First-principles data

At the r²SCAN+rVV10 level, NF3 on Si(100)-(2×1) where every dimer carries one OH on one atom and one H on the other, the OH always on the same side of the row (associative (non-dissociative) adsorption at 0.85 nm⁻²) (remark: at best metastable, as a reacted form is lower in r2SCAN+rVV10) shows a nearest nonbonded approach of adsorbate F to surface H of 2.22 Å and a maximum adsorption-induced F–N bond length change of 0.014 Å.